DFT results

FePd$_2$ (P$\bar{3}$m1, trigonal) was studied in r2SCAN, where its net moment equals 1.27 μB/atom. Within r2SCAN, Zn2SnS4 (I-42m) is found to have an energy of formation of -0.73 eV/atom. Mg$_2$ZnP$_2$ (P3m1, trigonal) was studied in evGW0, where its calculated band gap equals 1.97 eV. Interstitial S ($\mathrm{S_{i}}$) in Hf$_4$SiN$_3$ (P6$_3$/mmc, hexagonal) was studied in r2SCAN, where its volume that one added S atom takes up equals 9.7 Å³ and its change of the cell's net moment with one S atom added equals 0.00 μB. Th4Si3S (I4/mmm) was studied in RPBE, where its adsorption energy of N by RPBE equals -1.19 eV. The (010) surface of SrSn2O3 (Pcca) was studied in the study of adsorption in HSE06 (starting from r2SCAN+rVV10's structures), where its adsorption energy of CO by HSE06 equals -0.03 eV. Within r2SCAN, the (211) facet of michenerite (BiPdTe) is found to have a surface energy of 0.61 J/m2. The (121) surface of CaNi5B2 (Immm) (no spin) was studied in r2SCAN, where its work function equals 4.17 eV.